Calculated properties

1. Co4TaYB4 [P4/mmm], neutral antisite Y on the Co sublattice, 40-site supercell, all Δμ = 0 relative to the elemental phases: GGA-PBEsol ΔE_f 5.12 eV
2. Bi2In2Ca [P63/mmc]: HISS (remark: doubtful: the k-points may have missed a band edge, or a crossing of bands) calculated maximum bandgap in the neighbourhood of the Fermi energy 0.261 eV, calculated energy separation between the highest filled and lowest empty states 0.261 eV
3. Ga3AuPd4Sr2 [P-4m2], Zn-for-Ga substitution (5-fold site), x_Zn = 16.7%: HSE density of states within about 0.4 eV of the Fermi energy 0.362 states/eV per atom
4. AlAu2 [Pnma], (100) surface, film 6.8 angstroms in thickness: HSE (remark: doubtful: it includes the strain energy of another functional's geometry) γ_surf 1.24 J/m²